| crystal | space group | case | functional | remark | result | measured |
|---|---|---|---|---|---|---|
| AgErS₂ | No. 109 | - | HSE06 | 4f levels left out | calculated electronic band gap 1.85 eV | - |
| AlB₄O₆N | No. 186 | - | HSE06 | - | calculated electronic band gap 9.20 eV | - |
| Co3MnF12 | C2/c | - | r²SCAN+U | - | largest local moment 3.24 Bohr magnetons; saturation magnetic polarisation Js 0.00 T; energy of the lowest non-ferromagnetic order relative to the ferromagnetic state -114 meV per magnetic atom | - |
| Bi₂O₂Te | No. 139 | - | r²SCAN+rVV10 | - | cell volume per atom 20.0 A^3/atom | - |
| MnZrV₂O₈ | No. 119 | - | r²SCAN+U | - | ΔHf -2.71 eV atom⁻¹ | - |
| Gd₆PdZn₃ | No. 71 | - | r2SCAN | - | ΔHf -0.34 eV atom⁻¹ | - |
| Rh₂FeSi | No. 139 | - | r2SCAN | - | largest local moment 3.30 Bohr magnetons; saturation magnetic polarisation Js 0.93 T; magnitude of the spin polarization at the Fermi level 15 %; energy of the lowest non-ferromagnetic order relative to the ferromagnetic state 86 meV per magnetic atom | - |
| Sr4MnFeN4 | Cm | - | r2SCAN | - | ΔHf -0.77 eV atom⁻¹ | - |
| CeMn₂Ni₃ | No. 65 | - | r2SCAN | - | largest local moment 3.55 Bohr magnetons; saturation magnetic polarisation Js 0.93 T; magnitude of the spin polarization at the Fermi level 60 % | - |
| ScReSi | No. 189 | - | r2SCAN | - | magnetic moment 0.00 Bohr magnetons per atom | - |
| LuHS2 | P21/m | - | an optimally tuned hybrid with spin-orbit coupling | - | calculated electronic band gap 3.32 eV | - |
| Sr₂MnCrO₆ | No. 225 | - | r²SCAN+U | - | largest local moment 2.47 Bohr magnetons; saturation magnetic polarisation Js 0.11 T; magnitude of the spin polarization at the Fermi level 100 %; energy of the lowest non-ferromagnetic order relative to the ferromagnetic state -96 meV per magnetic atom | - |
| UTc₃C | No. 221 | - | r2SCAN | - | D_calc 12.63 g/cm³; E_compound − E_competing phases -49 meV per atom; E_coh 6.59 eV atom⁻¹; N(EF) 0.51 per eV per atom | - |
| Co₂CrVO₈ | No. 8 | - | r²SCAN+U | - | ΔHf -1.68 eV atom⁻¹ | - |
| KTaS₃ | No. 4 | - | r²SCAN+rVV10 | - | cell volume per atom 24.8 A^3/atom | - |
| FeIBr | Cm | double counting: following, kelvin: 600 | PBEsol+DMFT at 600 K | - | share of the density of states projected onto magnetic ions at the poorer edge of that gap 88 % | - |
| Rb₂In₃Sb₃Te | No. 8 | - | r²SCAN+rVV10 | - | magnetic moment 0.00 Bohr magnetons per atom | - |
| LuZnON | No. 156 | - | r2SCAN | - | ΔHf -1.94 eV atom⁻¹ | - |
| LiScTl | No. 194 | - | r2SCAN | - | magnetic moment 0.08 Bohr magnetons per atom | - |
| BiHgOBr₂ | No. 12 | - | r²SCAN+rVV10 | - | cell volume per atom 24.1 A^3/atom | - |
| CoF₃ | No. 14 | - | r²SCAN+U | - | ΔHf -2.13 eV atom⁻¹ | CoF3 (R-3c): formation enthalpy = -790 kJ/mol, or -2.05 eV/atom (298 K) |
| RaSnCl₆ | No. 166 | - | r²SCAN+rVV10 | - | ΔHf -1.89 eV atom⁻¹ | - |
| K₂CuCrF₆ | No. 225 | - | r²SCAN+U | - | calculated electronic band gap 1.04 eV | - |
| CsVS2 | P-1 | - | r²SCAN+rVV10 | - | largest local moment 1.27 Bohr magnetons; saturation magnetic polarisation Js 0.00 T; energy of the lowest non-ferromagnetic order relative to the ferromagnetic state -34 meV per magnetic atom | - |
| Be₂FeO₃ | No. 8 | - | r2SCAN | - | D_calc 4.10 g/cm³; E_compound − E_competing phases 113 meV per atom; E_coh 5.81 eV atom⁻¹ | - |
| Ac₂Mg₃N₄ | No. 164 | - | r2SCAN | - | cell volume per atom 16.8 A^3/atom | - |
| AgBiF₄ | No. 141 | - | r2SCAN | - | calculated electronic band gap 3.38 eV | - |
| Mn2ScSbO6 | P21/c | - | r²SCAN+rVV10 | - | ΔHf -2.36 eV atom⁻¹ | - |
| LuOF | No. 62 | - | r²SCAN+rVV10 | - | magnetic moment 0.00 Bohr magnetons per atom | - |
| NaBe₄P₃ | No. 123 | - | HSE06 | - | calculated smallest direct gap 1.68 eV | - |
| Sm₃Ir₄Ga₄ | No. 71 | - | PBE | 4f levels left out | calculated electronic band gap 0.00 eV | - |
| Li₃Ta₃Se₄S₂ | No. 160 | - | r2SCAN | - | cell volume per atom 17.2 A^3/atom | - |